DFT results

the CuSrGe (110) surface in I41md, No. 109 (slab thickness = 4.6 Å) was studied in PBEsol, where its density of states within about 0.2 eV of the Fermi energy equals 0.463 states/eV per atom.